Task: estimate the PBEsol ΔSCF on r²SCAN+rVV10 geometries result for a surface Co atom (bonded to H and 9 Co, and to C of the adsorbate; level with the adsorbate-free surface's top heavy atom) beside intact adsorbed CoCp2 on Co(0001) (clean surface) (coverage 1.19 per nm²) (remark: its lab check passed, but had no case like this; partly dissociated, with a bond stretched by over 18%; its calibration, in a metal, may not carry over; at best metastable, as a reacted form is lower; about the mean of a spin-split line).
Answer: E_B(Co 2p3/2) (E_F = 0, calibrated to one experimental line) 778.22 eV

Task: estimate the PBEsol ΔSCF on r²SCAN+rVV10 geometries result for a surface Co atom (bonded to 7 Si, and to Cl of the adsorbate; 0.5 Å below the adsorbate-free surface's top heavy atom) beside reacted GaCl3 (split into Cl2Ga (on Co and Si) and Cl (on Co and Si)) on bare CoSi2(111), ending in a Si-Co-Si trilayer (coverage 0.91 per nm²) (remark: its lab check passed, but had no case like this; its calibration, in a metal, may not carry over; other products may be lower).
Answer: E_B(Co 2p3/2) (E_F = 0, calibrated to one experimental line) 778.37 eV